Crystal  Symmetry  Functional  Result
RbInS2  I4/mcm  MACE-MPA-0 (machine-learned potential)  shear modulus (Hill average) 11.69 GPa; Young's modulus (Hill average) 29.77 GPa; elastic constant C11 38.11 GPa; elastic constant C12 11.95 GPa; elastic constant C13 4.42 GPa; elastic constant C33 87.84 GPa
CCrNTi  Cm, monoclinic  PET-OMat-S (machine-learned potential)  shear modulus (Hill average) 104.7 GPa; Young's modulus (Hill average) 271.2 GPa; Poisson's ratio (Hill average) 0.296; longitudinal speed of sound in a polycrystal 8.064 km/s; transverse speed of sound in a polycrystal 4.343 km/s; elastic Debye temperature 683.6 K
Sc2InN3  P-3m1  GGA-PBE  shear modulus (Hill average) 114.6 GPa; Young's modulus (Hill average) 285.2 GPa; elastic constant C11 372.8 GPa; elastic constant C12 103.3 GPa; elastic constant C13 89.51 GPa
AgNb3PtW3  Pmmm, orthorhombic  PET-MAD-S 1.6 (machine-learned potential)  shear modulus (Hill average) 66.94 GPa; Young's modulus (Hill average) 181.6 GPa; Poisson's ratio (Hill average) 0.357; longitudinal speed of sound in a polycrystal 4.615 km/s; transverse speed of sound in a polycrystal 2.179 km/s; elastic Debye temperature 285.7 K